[PBE+U] SrVSi3O9 (P-6c2): E_form = -3.1 eV per atom
[PET-OMAD-S (machine-learned potential)] RuVO4 (P21/c), -2% equibiaxial strain in (001): energy relative to the unstrained structure = 10.99 meV/atom, mean in-plane stress (negative in compression) = -9.199 GPa
[PBEsol] YSc3B4O12 (R32): density = 3.552 g/cm³, mean nearest-neighbour distance = 1.533 angstrom, lattice constant a = 9.745 angstrom, unit-cell parameter c = 7.829 angstrom, ⟨dNN⟩ (Y site, 6-fold coordination) = 2.356 angstrom
[HSE06@PBE] CsRbSnBr2Cl4 (I-4m2), +4.5% shear deformation between [100] and [001]: calculated smallest direct gap = 3.170 eV
[PBE] ordered Mg0.375Zn0.625O (P3m1), P3m1-ordered, unlike-pair fraction 38% (remark: doubtful: it includes the strain energy of another functional's geometry): E_form = -1.8 eV per atom
[PBEsol] cadmium tin nitride (P3m1), pressurized to 3 GPa: electronic DOS in a window of about ±0.2 eV centered on the Fermi energy = 0.170 states/eV per atom, Fermi-surface average of vF = 1.869 10⁵ m/s
[PBE] NbSiGeC (R3m): average volume per atom = 17 Å³/atom
[r²SCAN0] Y2HfTiO7 (Cm): calculated smallest direct gap = 5.464 eV
[LDA] Y2TaNbO8 (P2) (remark: doubtful: it includes the strain energy of another functional's geometry): E_form = -3.6 eV per atom
[PBE] FeCo (Pm-3m), on the lattice of FePd: maximum site-projected spin moment = 3.019 Bohr magnetons; vs lab value: unstrained Fe0.5Co0.5 (alloy): ordered moment = 2.9 μB (for Fe, neutron diffraction)
[r²SCAN+rVV10] Ti3Mo3Co7 (R3m), +1.5% equibiaxial strain in (11-20): electronic DOS in a window of about ±0.4 eV centered on the Fermi energy = 1.302 states/eV per atom, energy relative to the unstrained structure = 7.663 meV/atom, mean in-plane stress (negative in compression) = 6.364 GPa
[PBE] GeSiCSn (P3m1): electronic DOS in a window of about ±0.2 eV centered on the Fermi energy = 0.063 states/eV per atom
[PBE] 51R-carborundum: E_form = -0.3 eV per atom; vs lab value: SiC (3C, F-43m): formation enthalpy = -62.7 kJ/mol, or -0.325 eV/atom (298 K)
[PBEsol] ordered Ba0.5Sr0.5Cl2 (P4/mmm): lowest optical phonon frequency at Γ (imaginary shown as negative) = 70.55 cm-1, mean electronic dielectric constant ε∞ = 3.024, directionally averaged long-wavelength refractive index = 1.739, signed birefringence (nε − nω) = 0.006
[rev-vdW-DF2] 1T-tin(IV) selenide: arithmetic mean of the Voigt and Reuss shear moduli = 18.15 GPa, Young's modulus E in the Hill approximation = 45.84 GPa, elastic tensor component C11 = 97.96 GPa, elastic tensor component C12 = 27.51 GPa, elastic tensor component C13 = 16.98 GPa
[rev-vdW-DF2] omega-tungsten diboride, -2.4% equibiaxial strain in (10-10): electronic DOS in a window of about ±0.4 eV centered on the Fermi energy = 0.254 states/eV per atom
[PBEsol] NbZrN2 (P3m1), +0.75% shear deformation between [0001] and [1-100]: electronic DOS in a window of about ±0.2 eV centered on the Fermi energy = 0.707 states/eV per atom, Fermi-surface average of vF = 2.891 10⁵ m/s, energy relative to the unstrained structure = 0.090 meV/atom, τ_shear = 0.288 GPa
[PBE] Mn2IrSi2 (Pnnm): net magnetic moment μ = 1.1 μB per atom
[r2SCAN] Hf2Zr2NbC3N2 (Imm2): electronic DOS in a window of about ±0.2 eV centered on the Fermi energy = 0.263 states/eV per atom
[RPBE] niobium monophosphide (P63/mmc), NiAs-type starting geometry: electronic DOS in a window of about ±0.2 eV centered on the Fermi energy = 0.440 states/eV per atom, relative energy vs. the I41md polymorph = 51.60 meV/atom
[PBEsol+D3] MgBe2As2 (P-3m1): calculated smallest direct gap = 2.562 eV
[r2SCAN] Pb2SnTiO6 (P4/mmm) (remark: doubtful: it includes the strain energy of another functional's geometry): E_form = -2.1 eV per atom
[Stillinger-Weber (force field)] Cd3Zn2S4Se (R3m) (remark: without LO-TO splitting): maximum zone-center phonon frequency (no LO-TO splitting) = 443 cm-1
[optB88-vdW] ordered Ta0.5Nb0.5N (Pmm2): electronic DOS in a window of about ±0.2 eV centered on the Fermi energy = 0.079 states/eV per atom
[revTPSS] platinum (Fm-3m): elastic tensor component C44 = 75.28 GPa, ν (Hill average) = 0.399, aggregate compressional wave velocity VP = 4.174 km/s, polycrystalline shear wave velocity = 1.713 km/s, Debye temperature from elastic constants = 233.9 K; vs lab value: C44 = 76.5 GPa (fcc), Poisson's ratio = 0.39, longitudinal speed of sound = 4.08 km/s (ultrasonic), transverse speed of sound = 1730 m/s (293 K), Debye temperature = 225 K (fcc, 298 K)
[LDA] MoSe2, sheet, on the lattice of MoS2: CBM depth below vacuum = 4.1 eV
[revPBE] Mn2CoAuP2 (Pmn21): calculated VBM–CBM gap = 0.0 eV
[LDA] Sc2Ge2S5 (P-3m1): average volume per atom = 19 Å³/atom
[LDA] Rb4SeS4 (P-43m), +4.5% shear deformation between [110] and [001]: calculated smallest direct gap = 1.391 eV
[LDA] B3N2As (P3m1), same cell size and shape as B3N2P: electronic DOS in a window of about ±0.2 eV centered on the Fermi energy = 0.094 states/eV per atom
[PBEsol] Pb2HfTiO6 (P4mm), +1.6% equibiaxial strain in (110): average volume per atom = 14 Å³/atom
[PET-OMat-S (machine-learned potential)] Ag3Cu2NiSn2 (Amm2), -1.5% equibiaxial strain in (010): average volume per atom = 17 Å³/atom